DFT results

Calculations on Ru segregant at the Ta-terminated Rh(111)/WC-type TaN(0001) coincidence interface (one impurity atom per 1.00 nm², near-coincidence match of 16:13 surface cells, in-plane rotation 13.9°, misfit accommodated by straining TaN 1.5% and 1.5%) with DFT (PBEsol) (remark: the same calculation in r2SCAN missed its lab check; an idealized interface, with no sites tried inside the TaN; the conductor would break within itself first) yield a Rice-Wang change in the work of separation per solute atom (negative if embrittling) (solute on the TaN fracture surface) of -0.16 eV.
With DD-RSH-CAM, we obtain for an iridium substitutional on gallium in ordered Ga0.5Al0.5Sb in P-4m2, No. 115 (ordered phase of the alloy) a distance from the Ir atom to its nearest neighbour, Sb (charge +1) of 2.54 Å, a displacement of the Ir atom from the lattice site (charge +1) of 0.04 Å, a distance from the Ir atom to its nearest neighbour, Sb (charge 0) of 2.53 Å, a displacement of the Ir atom from the lattice site (charge 0) of 0.25 Å, a distance from the Ir atom to its nearest neighbour, Sb (charge -1) of 2.53 Å and a displacement of the Ir atom from the lattice site (charge -1) of 0.19 Å.
Calculations on a bilayer of GaSe-type GaInS2 (S-In-Ga-S from the bottom) on GaSe in AbbA BaaB stacking (stacking written from the bottom layer up, anion sites capitalized, lattice mismatch fully accommodated by strain) with DFT-LDA (remark: not checked against measurements) yield a valence band maximum relative to the vacuum above of -5.581 eV and a conduction band minimum relative to the vacuum above of -4.367 eV.
With r²SCAN+rVV10 on rescaled rev-vdW-DF2 geometries, we obtain for I-doped Ru(10-11) (one substitutional I in the topmost layer) (structural relaxation displaces iodine from the site) (remark: the same calculation in rev-vdW-DF2 missed its lab check on pure metals; metastable, as the impurity lies lower away from the site) a substitution energy (I taken from gaseous HI minus ½ H2, Ru returned to solid Ru) of -1.72 eV and a segregation energy (from the like site 4.4 Å deep, negative if this site is favored) of -5.51 eV.
With r²SCAN+rVV10, we obtain for a 6-atom Fe cluster on TiN(111) terminated by a complete O layer at the positions of the next N layer (no reaction with the surface) (remark: this method missed its lab check; an idealized termination) an energy of the heaped or upright form less the flat-lying form of -0.78 eV.
Calculations on a defect pair of a vanadium substitutional on silicon and a fluorine substitutional on carbon in 4H-SiC in P63mc, No. 186 (4H polytype, charge +3, spin 1/2, on the quasi-cubic site of C and the quasi-cubic site of Si, about C1 symmetry, nucleus: C with 3 Si at 1.86 to 1.92 Å and 1 V at 1.89 Å, 1.89 Å from the atom with the most spin) with HSE06 hybrid DFT yield a principal ¹³C hyperfine value (smallest in size) of -15.5 MHz, a principal ¹³C hyperfine value (middle in size) of -16.2 MHz, a principal ¹³C hyperfine value (largest in size) of -20.8 MHz and a core-polarization part of the isotropic ¹³C hyperfine coupling of 5.70 MHz.
Calculations on Re migration by the vacancy mechanism in VN in P-6m2 (on V's site, paired with a vacancy of V, rich limits set by the pure elements or spontaneous vacancies, ignoring other compounds) with RPBE on r²SCAN geometries (remark: the same calculation in r2SCAN missed its lab check; diffusion in real samples may be far faster) yield an activation energy of diffusion with equilibrium vacancies (V-rich) of 6.36 eV and an activation energy of diffusion with equilibrium vacancies (N-rich) of 4.42 eV.
With PBEsol on HSE06 geometries, we obtain for a defect pair of a nitrogen substitutional on oxygen and a calcium substitutional on gallium in β-Ga2O3 (charge +3, spin 1/2, on the O site with 3 Ga at a mean 1.91 Å and the Ga site with 6 O at a mean 2.00 Å, about C1 symmetry, nucleus: Ca with 5 O at 2.13 to 2.33 Å, part of the defect, 3.39 Å from the atom with the most spin) (remark: the isotropic part lacks core polarization) an isotropic ⁴³Ca hyperfine coupling a of -0.42 MHz and an axial ⁴³Ca hyperfine coupling b (A∥ = a + 2b) of -0.24 MHz.
Calculations on Si-Si bond oxidation by H2O2 with F⁻ ions in aqueous solution, SiHF2-SiH3 cluster model of silicon (3 more explicit waters, c(etchant) = 1 mol/L, etchant preassembled, oxidation in multiple steps) with LC-ωPBE-D3(BJ)/SMD//B3LYP-D4 (remark: this method missed its lab check; no saddle was found, so a constrained structure stands in for it) yield a Gibbs energy of the first transition state relative to the separated reactants (Si-O forms, 25 °C) of 16.9 kJ/mol.
With harmonic transition-state theory on RPBE//rev-vdW-DF2, we obtain for the reaction SiH2I2* → SiH2I* + I* on Ni/Si-terminated NiSi(111) precovered with 1.9 dmap per nm² (1.54 nm² cell, dmap: 1-dimethylamino-2-propoxide) (remark: the layer has a lower arrangement that the search missed) a log10 of the backward rate constant in s⁻¹ (300 °C, per site at unit coverages) of -10.9 and a log10 of the reaction probability per collision from the gas (300 °C, if the layer doesn't block it) of -8.7.
Calculations on an In atom (with a share of the trapped electrons; neighbours O at 2.23, 2.25, 2.28 and 2.30 Å; nearest metal Zn at 3.10 Å; 1.66 Å from the defect) at an O vacancy with one H 3.3 Å away (charge -1; as H on metal; the missing O was bonded to 3 In and 1 Zn; the metals nearest to the vacant site are In at 1.7 Å, In at 2.1 Å, In at 2.5 Å, In at 2.7 Å and Zn at 3.7 Å) in amorphous In-Ga-Zn-O (In:Ga:Zn = 3:1:2) with HSE06 on r²SCAN geometries (remark: such values missed their lab check, which had only other elements; a learned potential made the glass; it may ionize in a larger cell; metals trap two of the electrons, and in HSE06 such forms are almost never as stable as charge +1; the sign means little, as η is near 1) yield a quadrupole coupling C_Q of ¹¹⁵In of 88 MHz and a field-gradient asymmetry η of 0.73.
Calculations on vacancy-mediated cadmium diffusion in IrAl in Pm-3m, No. 221 (Ir-site substitutional–vacancy pair, vacancy also on the Ir site) with r2SCAN meta-GGA (remark: this method missed its lab check; the ideal crystal is unstable in this method; an upper bound) yield an activation energy of diffusion at a fixed vacancy concentration of 4.78 eV.
With r2SCAN meta-GGA, we obtain for an O atom (bonded to 3 Ga; 3.37 Å from the defect) at interstitial H (charge +1; as a hydroxyl; nearest metals Ga at 2.3 Å, Ga at 2.5 Å, Ga at 2.5 Å, Ga at 2.7 Å and Ga at 3.2 Å) in amorphous In-Ga oxide (In:Ga = 1:5) (remark: such values missed their lab check; a learned potential made the glass) a quadrupole coupling C_Q of ¹⁷O of 5.30 MHz and a field-gradient asymmetry η of 0.19.
Calculations on interstitial lithium in ordered InAs0.25P0.75 in P-43m, No. 215 (ordered phase of the alloy) with r²SCAN+rVV10 with HSE06 band edges + a hydrogenic model with r²SCAN's band mass (remark: a lower state may be missing) yield a transition level above valence band (+1/0) of 1.14 eV and a transition level below conduction band (+1/0) of 0.01 eV.
With DD-PBE0 on HSE06 geometries, we obtain for a zinc substitutional on silicon in zinc-blende Si0.5Ge0.5 (an ordered alloy, charge -1, spin 1/2, about Cs symmetry, nucleus: Si with 4 Ge at 2.40 to 2.41 Å, 6.05 Å from the atom with the most spin, mean of 2 alike) (remark: probably depends on the cell's size) a net spin on the atom (in its Voronoi cell) of 0.027 electrons.
With RPBE//rev-vdW-DF2, we obtain for the CHCC* → CH* + C2* step on Al-terminated D0₂₃ ZrAl3(110) an activation barrier from the adsorbed reactant of 1.70 eV.
Calculations on polar orthorhombic (Pca21) ZrO2 with Ga on 3.12% of the cation sites and V on 3.12% of the cation sites (stress-free, one quasi-random Zr30GaVO64 cell, uniform polarization reversal through the tetragonal structure) with DFT-LDA (remark: the same calculation in r2SCAN+rVV10 missed its lab check; real films switch at far lower fields) yield an intrinsic coercive field from the path's steepest slope (forward) of 10.6 MV/cm and an intrinsic coercive field from the path's steepest slope (backward) of 9.7 MV/cm.
Calculations on an ordered monolayer of the carboxylic acid C3H6O2 (R-COOH → RCOO* + ½ H2, R = ethyl) on adsorbate-free Pt(111) surface (packing density 4.28 molecules/nm², 2 per supercell) with r²SCAN+rVV10 on rev-vdW-DF2 geometries (remark: this kind of calculation missed its lab check; such changes were mostly too negative) yield a change in work function on coating of -2.02 eV.
Calculations on the gas-phase insertion SiCl(CH3)3 + SiHCl → CH3Si(CH3)2SiHCl2 with ωB97M-V//ωB97X-D3(BJ) yield a Eckart tunneling factor at the highest transition state (100 °C) of 1, a Eckart tunneling factor at the highest transition state (200 °C) of 1, a Eckart tunneling factor at the highest transition state (300 °C) of 1 and a Eckart tunneling factor at the highest transition state (400 °C) of 1.
With r2SCAN meta-GGA, we obtain for an In atom (bonded to 6 O; to 5 O without the defect; 2.56 Å from the defect) at interstitial H (charge -1; as a hydroxyl; nearest metals In at 2.6 Å, In at 2.6 Å, In at 2.7 Å, In at 2.7 Å and In at 3.1 Å) in amorphous In-Ga oxide (In:Ga = 3:1) (remark: such values missed their lab check, which had only other elements; a learned potential made the glass; metals trap two of the electrons, and in HSE06 such forms are almost never as stable as charge +1; includes a lasting rearrangement of the glass) a quadrupole coupling C_Q of ¹¹⁵In of 247 MHz and a field-gradient asymmetry η of 0.83.
With RPBE//r²SCAN+rVV10, we obtain for the clean Ag(100) surface after uptake of 3.0 F atoms/nm² (1.33 nm² surface cell) (remark: r2SCAN+rVV10 missed its lab check on level shifts) a work function of 4.78 eV and a change in work function from the unmodified surface of 0.73 eV.
Calculations on the ligand transfer F* + Al(C2H5)3 → C2H5* + AlF(C2H5)2, which hands C2H5 to a top Al atom (originally bonded to 3 O and 3 F) on fluorinated α-phase Al2O3(0001) with 15.3 F per square nanometre (1.37 nm² surface cell) with r²SCAN+rVV10 (remark: this method missed its lab check on barriers; a surface atom is also pulled from its site; the product has a lower form) yield an overall barrier (largest rise from any state to a later one, desorption included) of 2.74 eV.
With DFT (PBEsol), we obtain for a single adatom of Hf at a step of type A (square microfacet) on Pd(111) (remark: the same calculation in r2SCAN+rVV10 missed its lab check on barriers; the adatom is metastable, as it's lower once it enters or rearranges the surface) a hopping barrier on the upper terrace of 0.091 eV, a hopping barrier along the step's foot of 0.633 eV, a barrier for descending the step by a hop, from its upper edge of 1.360 eV, a Ehrlich-Schwoebel barrier by a hop (descent saddle less terrace saddle) of 1.269 eV, a barrier for descending the step by exchange, from its upper edge of 0.224 eV and a Ehrlich-Schwoebel barrier by exchange (descent saddle less terrace saddle) of 0.133 eV.
Calculations on a Ga atom (with a share of the trapped electrons; neighbours O at 1.84, 1.91 and 1.95 Å; nearest metal Ga at 2.39 Å; 2.47 Å from the defect) at interstitial H (charge -1; as a hydroxyl; nearest metals Ga at 2.3 Å, Ga at 2.5 Å, Ga at 2.6 Å, Zn at 2.7 Å and Ga at 2.9 Å) in amorphous Ga-Zn oxide (Ga:Zn = 5:1) with HSE06 ΔSCF on r²SCAN geometries (remark: not checked against measurements; a learned potential made the glass; metals trap two of the electrons; without the cell's charged background, about 0.2 eV higher per unit of positive charge) yield a core-level Ga 2p binding-energy shift (relative to its element's mean in the defect-free film) of -0.47 eV.